Simulation summary

Crystal & Case & Method & Remark & Result \\
\hline
amorphous Ga-Zn oxide (Ga:Zn = 1:1) & Zn atom (bonded to 5 O; 3.53 Å from the defect) at interstitial H (charge -1; as H on metal; nearest metals Zn at 1.6 Å, Zn at 1.8 Å, Ga at 3.1 Å, Ga at 3.2 Å and Zn at 3.3 Å) & r2SCAN & such values missed their lab check; a learned potential made the glass; usually not the lowest form at this charge & quadrupole coupling C_Q of ⁶⁷Zn 17.2 MHz; field-gradient asymmetry η 0.75 \\
a-In–Ga–Zn–O with cation ratio In:Ga:Zn = 1:1:4 & Zn atom (bonded to 4 O at 1.91 to 2.08 Å), quenched structure 6, no defects & r2SCAN & such values missed their lab check; a learned potential made the glass & quadrupole coupling C_Q of ⁶⁷Zn 22.3 MHz; field-gradient asymmetry η 0.31 \\
amorphous gallium-zinc oxide (1:2 Ga:Zn) & Zn atom (bonded to 4 O; 3.28 Å from the defect) at an O vacancy holding one H (charge +1; as H on metal; the missing O was bonded to 1 Ga and 2 Zn; nearest metals Ga at 1.7 Å, Zn at 1.9 Å, Zn at 3.3 Å, Zn at 3.3 Å and Ga at 3.3 Å) & r2SCAN & such values missed their lab check; a learned potential made the glass & quadrupole coupling C_Q of ⁶⁷Zn 17.5 MHz; field-gradient asymmetry η 0.75 \\
amorphous indium-zinc oxide (1:2 In:Zn) & Zn atom (with a share of the trapped electrons; neighbours O at 1.88 and 1.95 Å; nearest metal Zn at 2.44 Å; 2.88 Å from the defect) at an O vacancy holding one H (charge -1; as H on metal; the missing O was bonded to 4 Zn; nearest metals Zn at 1.8 Å, Zn at 1.8 Å, Zn at 2.0 Å, Zn at 2.1 Å and Zn at 2.9 Å) & HSE06 on r²SCAN geometries & such values missed their lab check; a learned potential made the glass; it may ionize in a larger cell; metals trap two of the electrons, and in HSE06 such forms are almost never as stable as charge +1 & quadrupole coupling C_Q of ⁶⁷Zn 47.4 MHz; field-gradient asymmetry η 0.54 \\
amorphous indium-zinc oxide (1:5 In:Zn) & Zn atom (bonded to 4 O; 3.57 Å from the defect) (the higher in coupling of 2 such) at an O vacancy (charge 0; the missing O was bonded to 1 In and 3 Zn; nearest metals Zn at 1.7 Å, Zn at 1.7 Å, Zn at 1.7 Å, In at 2.5 Å and In at 3.4 Å) & LAK on r²SCAN geometries & such values missed their lab check; a learned potential made the glass & quadrupole coupling C_Q of ⁶⁷Zn 34.0 MHz \\
amorphous Ga-Zn oxide (Ga:Zn = 1:5) & Zn atom (bonded to 5 O at 2.01 to 2.11 Å), defect-free, quenched sample 3 & HSE06 on r²SCAN geometries & such values missed their lab check; a learned potential made the glass & quadrupole coupling C_Q of ⁶⁷Zn 13.8 MHz \\
amorphous indium-zinc oxide (1:3 In:Zn) & Zn atom (bonded to 4 O; 3.33 Å from the defect) at an O vacancy (charge +2; the missing O was bonded to 4 Zn; nearest metals Zn at 1.9 Å, Zn at 2.1 Å, Zn at 2.4 Å, Zn at 2.9 Å and Zn at 2.9 Å) & LAK on r²SCAN geometries & such values missed their lab check; a learned potential made the glass & quadrupole coupling C_Q of ⁶⁷Zn -6.4 MHz \\
a-In–Ga–Zn–O with cation ratio In:Ga:Zn = 5:1:6 & Zn atom (neighbours O at 1.95, 1.98 and 1.99 Å; H at 1.74 Å; nearest metal Zn at 2.75 Å; 1.74 Å from the defect) at an O vacancy holding one H (charge +1; as H on metal; the missing O was bonded to 3 In and 1 Zn; nearest metals Zn at 2.0 Å, In at 2.3 Å, In at 2.4 Å, In at 2.8 Å and In at 2.8 Å) & r2SCAN & such values missed their lab check; a learned potential made the glass & quadrupole coupling C_Q of ⁶⁷Zn -18.0 MHz; field-gradient asymmetry η 0.88 \\
amorphous In-Ga-Zn oxide (In:Ga:Zn = 1:3:6) & Zn atom (bonded to 3 O; to 4 O without the defect; 2.88 Å from the defect) at an O vacancy holding one H (charge -1; as H on metal; the missing O was bonded to 1 Ga and 3 Zn; nearest metals Zn at 1.5 Å, Ga at 1.7 Å, Zn at 2.0 Å, Zn at 2.3 Å and Ga at 3.4 Å) & HSE06 on r²SCAN geometries & such values missed their lab check; a learned potential made the glass; metals trap two of the electrons, and in HSE06 such forms are almost never as stable as charge +1 & quadrupole coupling C_Q of ⁶⁷Zn 48.1 MHz \\
a-In–Ga–Zn–O with cation ratio In:Ga:Zn = 2:1:3 & Zn atom (bonded to 4 O at 1.91 to 2.24 Å), quenched structure 7, no defects & r2SCAN & such values missed their lab check; a learned potential made the glass & quadrupole coupling C_Q of ⁶⁷Zn 32.8 MHz; field-gradient asymmetry η 0.44 \\
amorphous gallium-zinc oxide (2:1 Ga:Zn) & Zn atom (bonded to 6 O; 3.82 Å from the defect) at interstitial H (charge -1; as H on metal; nearest metals Ga at 1.7 Å, Zn at 1.8 Å, Ga at 2.2 Å, Zn at 3.0 Å and Ga at 3.1 Å) & r2SCAN & such values missed their lab check; a learned potential made the glass; usually not the lowest form at this charge & quadrupole coupling C_Q of ⁶⁷Zn 9.2 MHz; field-gradient asymmetry η 0.49 \\
glassy InGaZnO$_4$ & Zn atom (bonded to 5 O; 3.60 Å from the defect) at an O vacancy with one H 3.4 Å away (charge -1; as H on metal; the missing O was bonded to 3 In and 1 Ga; the metals nearest to the vacant site are Ga at 1.5 Å, Zn at 1.9 Å, Ga at 2.2 Å, Zn at 3.2 Å and Ga at 3.3 Å) & LAK on r²SCAN geometries & such values missed their lab check; a learned potential made the glass; metals trap two of the electrons, and in HSE06 such forms are almost never as stable as charge +1 & quadrupole coupling C_Q of ⁶⁷Zn 18.2 MHz \\
a-In–Ga–Zn–O with cation ratio In:Ga:Zn = 2:3:1 & Zn atom (bonded to 4 O; 3.18 Å from the defect) at interstitial H (charge -1; as H on metal; nearest metals In at 1.9 Å, In at 2.0 Å, Ga at 2.7 Å, In at 3.1 Å and Zn at 3.2 Å) & r2SCAN & such values missed their lab check; a learned potential made the glass; usually not the lowest form at this charge; includes a lasting rearrangement of the glass & quadrupole coupling C_Q of ⁶⁷Zn 20.1 MHz; field-gradient asymmetry η 0.45 \\
a-In–Ga–Zn–O with cation ratio In:Ga:Zn = 1:2:1 & Zn atom (bonded to 4 O; to 5 O without the defect; 3.19 Å from the defect) at an O vacancy holding one H (charge +1; as H on metal; the missing O was bonded to 1 In and 2 Ga; nearest metals Ga at 1.6 Å, Ga at 2.8 Å, In at 2.8 Å, In at 2.9 Å and Zn at 3.2 Å) & HSE06 on r²SCAN geometries & such values missed their lab check; a learned potential made the glass & quadrupole coupling C_Q of ⁶⁷Zn 18.0 MHz \\